Calculated properties

Calculations on Ta3Mo intermetallic in P2/m with GGA-PBEsol yield an electron-phonon coupling strength λ of 0.675 and an electronic MFP λe (T = 300 K) of 5.026 nm.